First-principles data

r²SCAN shifted to the HSE06 gap gives AgH4F5 (space group I41/a) a zero-frequency electronic refractive index of 1.39, a clamped-ion dielectric permittivity ε(∞) of 1.93, a refractive index at 589 nm of 1.39, a long-wavelength Δn of 0.005, a 589 nm birefringence of 0.005 and a V-number of 93.
r²SCAN+rVV10 predicts that TlErTe2 (thallium erbium telluride) (space group R-3m) has a shortest Er–Te distance of 3.06 Å and a shortest Tl–Te distance of 3.43 Å.
r²SCAN+rVV10 gives C3H5AgOS2 (space group P21/c) an in-plane electron mass of 1.5 m₀, a conduction-band density-of-states effective mass of 6.4 m₀, an effective density of states in the conduction band at 300 K of 4.1e+20 cm⁻³, an energy separation between the two lowest conduction bands of 0.00 eV, a hole eff. mass of 3.0 m₀ and an in-plane mh* of 2.0 m₀.
DFT-r2SCAN gives BaCu13 intermetallic (space group Fm-3c) an average volume per atom of 13.9 Å^3/atom.